Computed values

Compound & System & Theory & Remark & Shortest I(adsorbate)–Ni(surface) bond length [Å] & max. I-Ni bond length (adsorbate-substrate) [Å] & Vertical distance above the highest heavy atom of the adsorbate-free surface [Å] \\
\hline
pristine (010) facet of Pnma NiSi (smallest lattice constant b) & I atom (bonded to 2 Ni of the surface) of reacted HfI4 (split into HfI2 (on Ni and Si), I (on Ni) and I (on Si)), adsorbed at an areal density of 0.89/nm² & r²SCAN+rVV10 & the thin slab distorts; the surface is metastable, as it has a lower form; other products may be lower & 2.58 & 2.64 & 2.3 \\